First-principles data

formula; symmetry; case; method; remark; γ_surf [J m-2]; observed
InAlN2; I-42d; (110) slab, 6.6 Å film; DFT-PBEsol; -; 1.92; -
α-quartz SiO2; P3121; (0001) slab, 7.3 Å film; MACE-MPA-0 (machine-learned potential); -; 2.20; SiO2 (quartz, P3121): mean surface energy = 0.78 J/m² (powder)
fluorite-type Al2Cu; Fm-3m; (110) slab, 6.1 Å film; PET-OMAD-S (machine-learned potential); -; 1.41; -
NbGeCSi; P3m1; (11-20) slab, 3.7 Å film; PW91; doubtful: it includes the strain energy of another functional's geometry; 1.17; -
NaNCO; R3m; (11-20) slab, 3.5 Å film; DFT-PBE; doubtful: it includes the strain energy of another functional's geometry; 0.16; -
MoRuN2; P63/mmc; (11-20) slab, 4.3 Å film; PW91; doubtful: it includes the strain energy of another functional's geometry; 1.97; -
WMoSi4; C2/m; (100) surface, 3.9 Å film; SevenNet-0 (machine-learned potential); -; 1.55; -
Cd2Zn3S5; R3m; (11-20) slab, 7.8 Å film; PET-MAD-S 1.6+D3(BJ) (machine-learned potential); -; 0.56; -